Computed values

## ordered GaTe0.5Se0.5, freestanding sheet
DFT-LDA results
remark: doubtful: it includes the strain energy of another functional's geometry
alloy formation energy referenced to the corresponding GaSe and GaTe sheets: 8.927 meV/atom